Simulation summary

1. Tl2MnVI6 (Fm-3m): r2SCAN+rVV10 max. atomic moment 4.46 μ_B, net magnetization 0.26 T, energy by which FM order is favored over the best competing order 10 meV per magnetic atom
2. Cs2PdBr4 (P4/mmm): r2SCAN+rVV10 magnetic moment per atom 0.0 Bohr magnetons per atom
3. Hf3GeO8 (P1): r2SCAN calculated minimum vertical gap between the valence and conduction bands 4.87 eV
4. YH2Se2Br (P2_1/m): r2SCAN, averaged at 300 K average hole effective mass 0.90 m_0
5. lithium zinc phosphide (P4/nmm): r2SCAN effective hole mass m_h* along the direction of largest mass 0.79 m_0, energy separation between the highest and second-highest valence bands at the VBM k-point 0.00 eV, minimum energy separation to the next conduction band for states near the CBM 0.00 eV, minimum energy spacing between the highest and second-highest valence bands near the band edge 0.00 eV, magnitude of the exchange splitting of the conduction band edge 0.00 eV, splitting between the spin-up and spin-down valence band maxima 0.00 eV
6. NbNBr2 (Imm2): an independent-particle absorption spectrum (r2SCAN+D4, shifted to HSE06's gap) (remark: by direct transitions alone, 0.27 eV above the indirect gap) threshold energy hν for an absorption coefficient of 1 per micron 1.73 eV
7. sodium tantalum oxide (R-3): evGW0 calculated band gap 7.5 eV [experiment: NaTaO3 (perovskite, Pnma): band gap = 4.0 eV (powder, solid-state synthesis at 850 °C)]
8. Li2(BF4)F (C2/m): r2SCAN E_f -3.2 eV/atom